DFT results

| compound | space group | case | method | remark | result |
|---|---|---|---|---|---|
| Sc2SnO5 | Cmcm | - | PET-MAD-S 1.6 (machine-learned potential) | - | volume 13.4 Å3/atom |
| HfZrTiN3 | P3m1 | neutral Zr-on-Ti antisite, 24-atom cell | GGA-PBEsol | - | density of electronic states g(E) within roughly 0.4 eV on either side of the Fermi level 0.331 states/eV per atom |
| Ba2ZnO3(001) | C2/c | 18.7 Å thick film | revTPSS | doubtful: it includes the strain energy of another functional's geometry | surface energy γ 0.74 J/m^2 |
| Hf2TiC2O | I4/mmm | - | MACE-MPA-0 (machine-learned potential) | - | volume 11.6 Å3/atom |
| B2CTe | R3m | Se substituting for Te, 1 in 7 | rVV10 | - | a 3.097 Å; ⟨d_NN⟩ (dopant site, 3-fold coordination) 2.005 Å; volume change per atom -1.454 % |
| In3P2As | P3m1 | neutral As vacancy, 24-atom cell | DFT-LDA | doubtful | M_tot per cell 0.003 Bohr magnetons; maximum local spin moment 0.000 Bohr magnetons |
| Pt2GeSi | P21/m | - | GGA-PBE | - | ΔH_f -0.56 eV per atom |
| manganese arsenide (MnAs) | Pnma | (001) surface plane, 11.9 Å thick film | GGA-PBEsol | - | total magnetic moment per atom 0.97 μB/atom |
| TiHfCN | R3m | neutral antisite nitrogen on the carbon sublattice (NC), relative to the pure elements, supercell of 28 atoms | r²SCAN | - | E_form -1.78 eV |
| WC-type tantalum arsenide | - | carbon on the arsenic site (CAs), +1.5% equibiaxial strain parallel to (0001), C doping level 12.5% | GGA-PBE | - | a 3.468 Å; c lattice constant 3.361 Å; ⟨d_NN⟩ (dopant site, 6-fold coordination) 2.417 Å; volume change per atom -2.474 % |
| 4H-silver(0001) | - | 11.8 Å thick film | LDA (VWN) | - | density of electronic states g(E) within roughly 0.2 eV on either side of the Fermi level 0.286 states/eV per atom |
| HfSSe | C2/m | 2D sheet, 1L | PBE+D3(BJ) | - | average nearest-neighbor distance 2.583 Å; distance between the outermost atomic planes 3.249 Å; a 3.670 Å; lattice constant b 6.343 Å |